According to r2SCAN+rVV10, an orthorhombic (Pca2_1) HfO$_2$(001) ferroelectric capacitor with Mo(110) electrodes at zero bias (8 cation planes thick, bcc Mo strained to fit the film, abrupt single-domain model, polarization counted from cubic fluorite, with 1/2 O removed and 1/2 N added for each outermost cation at its top interface, polarized away from the top interface, at the interface that the polarization points away from) (remark: not checked against measurements) has a largest outward offset of the film's O from its terminal cation layer of 1.41 Å.
At the r2SCAN+rVV10 level, a polar Pca2_1 Hf$_{0.5}$Zr$_{0.5}$O$_2$(001) slab between two RuAl(110) electrodes held at the same potential (8 cation planes thick, ordered alloy, CsCl-type RuAl strained to fit the film, abrupt single-domain model, polarization counted from cubic fluorite, with 1/2 O added and 1/2 H added for each outermost cation at its top interface, polarized toward the top interface, at the interface that the polarization points toward) (remark: not checked against measurements) shows a largest outward offset of the film's O from its terminal cation layer of 1.23 Å.
At the r2SCAN+rVV10 level, a polar o-phase (Pca21) Hf$_{0.5}$Zr$_{0.5}$O$_2$ (001) layer between two grounded Si-terminated CoSi$_2$ (001) contacts (8 cation planes thick, ordered alloy, fluorite-type CoSi2 strained to fit the film, abrupt single-domain model, polarization counted from cubic fluorite, with 1/2 F added for each outermost cation at its top interface, polarized away from the top interface, at the interface that the polarization points away from) (remark: not checked against measurements; the electrode is strained by up to 5.1%; an electrode reconstructed) shows a largest outward offset of the film's O from its terminal cation layer of 1.31 Å.